First-principles data

Within r2SCAN meta-GGA, Mg3 Pd2 Pt2 [C2/m, no. 12] is found to have a Fermi-level density of states of 0.37 per eV per atom.
Pd2SBr2 [I41/amd] was studied in r²SCAN+rVV10, where its atomic volume equals 29 Å^3/atom.